First-principles data

BaSi$_{2}$ (No. 212), calcium substitutional on barium, on 1 of 16 sublattice sites / r²SCAN+D3(BJ)-ATM / substitution energy 0.31 eV
BaScAuTe$_{3}$ (No. 63), sulfur substitutional on tellurium (3-fold site), on 1 of 18 sublattice sites / DFT-PBEsol / substitution energy -0.60 eV
Nb$_{3}$Si$_{2}$ (No. 127), iridium substitutional on niobium (6-fold site), on 1 of 18 sublattice sites / GAM (remark: doubtful: it includes the strain energy of another functional's geometry) / substitution energy 1.56 eV
Zr$_{2}$Ti$_{3}$NbN$_{6}$ (No. 156), hafnium substitutional on zirconium (site 1 of 2), on 1 of 8 sublattice sites / PET-OMat-S (machine-learned potential) / substitution energy -0.16 eV
Ga7P3As4 (Imm2), Ge substituting for Ga (site 4 of 7), 1 in 14 / DFT-HSE06 / substitution energy 1.90 eV
V2O3F3 (P1), W substituting for V (site 1 of 4), 1 in 12 / DFT-HSE06 (remark: doubtful: the cell isn't fully relaxed) / substitution energy 0.55 eV
BaAu$_{4}$Bi (No. 216), gallium substitutional on gold, on 1 of 16 sublattice sites / PET-MAD-S 1.6 (machine-learned potential) / substitution energy -0.18 eV
SrCu2O4 (I41/a), Se substituting for O, 1 in 16 / DFT (LDA) (remark: doubtful: it includes the strain energy of another functional's geometry) / substitution energy 3.17 eV